Simulation summary

gas-phase reaction Hf(nPr)4 → Hf(nPr)3 + nPr by a collision-limit estimate on PBE0-D3(BJ) (remark: not checked against measurements) → log₁₀ of the upper-bound high-pressure-limit rate coefficient in s⁻¹ at 200 °C -13.4, log₁₀ of the upper-bound high-pressure-limit rate coefficient in s⁻¹ at 300 °C -7.5, log₁₀ of the upper-bound high-pressure-limit rate coefficient in s⁻¹ at 400 °C -3.3
rutile TiO2, vacancy on the O sublattice, charge 0, spin 1, about C1 symmetry, nucleus: O with 3 Ti at 1.87 to 2.00 Å, 4.04 Å from the atom with the most spin by PBEsol on HSE06 geometries (remark: the sign means little, as η is near 1) → ¹⁷O NQCC -1.13 MHz
bare W(110), benzenethiol adsorbed, 1.13 nm² cell by RPBE//r2SCAN+rVV10 (remark: not checked against measurements) → ΔE_ads for the molecularly adsorbed state (negative = stable) -1.35 eV
zinc-blende InP in F-43m, As on In's site, in its lowest form at each charge by HSE06 → defect relaxation volume in charge state +2 at EF = E_VBM -5.0 Å3, V_rel (q = +2, EF = CBM) 23.4 Å3, gradient of formation energy against tensile biaxial strain, (001) plane, charge +2, p-type limit (EF at VBM) 20 meV/%, formation energy strain slope, uniaxial tension ∥ [110], q = +2, EF − E_VBM = 0 10 meV/%